Computed values

* NdNi2In in Pmma: DFT-r2SCAN unscreened Drude plasma energy 3.73 eV, lowest principal unscreened plasma frequency 3.26 eV, lowest plasmon energy ħω_pl 12.47 eV, quasi-static Q$_{LSPR}$ (−ε$_1$/ε$_2$) at 633 nm 0.12, solar absorptance at zero transmittance 39 %, light transmittance τ$_v$ of a 10 nm layer 24 %
* Ta$_2$Fe$_3$Si in No. 194: DFT-r2SCAN Ta 5d PDOS at E$_F$ (states/eV/Ta atom) 1.25, Fe 3d PDOS at E$_F$ (states/eV/Fe atom) 0.93, Si 3p PDOS at E$_F$ (states/eV/Si atom) 0.16
* BaAu(SeO$_3$)$_2$ in No. 15: r2SCAN shifted to the HSE06 gap refractive index n (λ → ∞) 1.94, ε$_∞$ 3.78, index of refraction at 589 nm 2.21, long-wavelength birefringence 0.392, optical birefringence at 589 nm 0.977, photon energy at which the direct absorption coefficient reaches 1 μm⁻¹ 2.36 eV
* Pd$_7$Te in No. 225: DFT-r2SCAN mean Pd Bader volume 15.4 Å³, mean Te Bader volume 17.9 Å³